{"formula": "MgHg2S3", "sg": "Imm2", "case": "temperature: 600, bands: hse06, carriers: electrons, doping: 19", "xc": "AMSET without the carriers' screening of phonons (r²SCAN's bands fitted to HSE06's, with spin-orbit coupling)", "Seebeck coefficient with 10¹⁹ electrons per cm³ at 600 K by AMSET [μV/K]": -173, "peak power factor with electrons at 600 K by AMSET [μW/(cm K²)]": 2.7, "peak power factor with electrons at 600 K by AMSET along the best axis [μW/(cm K²)]": 2.9, "ratio of the best axis's peak power factor with electrons at 600 K by AMSET to the worst axis's at that doping": 1.1, "peak figure of merit with electrons at 600 K for an assumed lattice": 0.14}